Computed values

Crystal, Space group, System, Functional, Remark, ⁷³Ge Fermi contact hyperfine interaction [MHz], b(⁷³Ge) (hyperfine tensor with A∥ = a + 2b) [MHz]
zinc-blende SiGe, -, "cobalt interstitial, an ordered alloy, charge +1, spin 1, about Td symmetry, nucleus: Ge with 4 Si at 2.40 to 2.44 Å and 1 Co at 2.81 Å, 2.81 Å from the atom with the most spin, mean of 6 alike", DD-PBE0 on HSE06 geometries, the isotropic part lacks core polarization, -4.30, 0.33
baddeleyite (zirconium dioxide), -, "carbon–germanium complex (C_O–Ge_Zr), charge -1, spin 1/2, on the O site with 4 Zr at a mean 2.21 Å, about C1 symmetry, nucleus: Ge with 3 O at 1.81 to 1.87 Å and 1 C at 1.91 Å, part of the defect, 1.91 Å from the atom with the most spin", HSE06, this charge is never the stable one; the isotropic part lacks core polarization, 31.1, -0.70
rutile GeO2, P42/mnm, "Ir on Ge's site, charge 0, spin 1/2, about D2h symmetry, nucleus: Ge with 6 O at 1.88 to 1.91 Å, 3.44 Å from the atom with the most spin, mean of 4 alike", PBEsol on HSE06 geometries, the isotropic part lacks core polarization, 1.31, -0.03
α-aluminum oxide, #167, "carbon–germanium complex (C_Al–Ge_Al), charge -1, spin 1/2, about C3 symmetry, nucleus: Ge with 3 O at 1.89 Å and 1 C at 1.91 Å, part of the defect and with the most spin", r²SCAN on HSE06 geometries, this charge is never the stable one; the isotropic part lacks core polarization, -852, -20.9
germanium-I, -, "manganese interstitial, at the measured lattice, charge +2, spin 5/2, about Td symmetry, nucleus: Ge with 4 Ge at 2.44 to 2.45 Å, 5.02 Å from the atom with the most spin, mean of 4 alike", DD-PBE0 on HSE06 geometries, the isotropic part lacks core polarization, -1.04, -0.27
bixbyite yttria, -, "germanium–hydrogen complex (Ge_Y–H_i), charge -1, spin 1/2, on the Y site with 6 O at a mean 2.28 Å, about C1 symmetry, nucleus: Ge with 2 O at 1.92 to 1.93 Å, part of the defect and with the most spin", HSE06, this charge is never the stable one; the isotropic part lacks core polarization, 40.2, -30.6
low quartz (silicon dioxide), -, "germanium–lithium complex (Ge_Si–Li_i), charge 0, spin 1/2, about C1 symmetry, nucleus: Ge with 4 O at 1.78 to 2.01 Å, part of the defect and with the most spin", PBEsol on HSE06 geometries, this charge is never the stable one; the isotropic part lacks core polarization, -780, -10.5
wurtzite aluminum nitride, #186, "germanium–sulfur complex (Ge_Al–S_N), charge -1, spin 1/2, about Cs symmetry, nucleus: Ge with 2 N at 2.00 Å, 1 S at 2.52 Å and 2 Al at 2.58 Å, part of the defect and with the most spin", r²SCAN on HSE06 geometries, the isotropic part lacks core polarization, -74.6, -28.9
diamond cubic Si, Fd-3m, "Ge on Si's site next to S on Si's site, charge +1, spin 1/2, about C3v symmetry, nucleus: Ge with 3 Si at 2.36 Å, part of the defect and with the most spin", r²SCAN on HSE06 geometries, the isotropic part lacks core polarization, -44.0, -17.7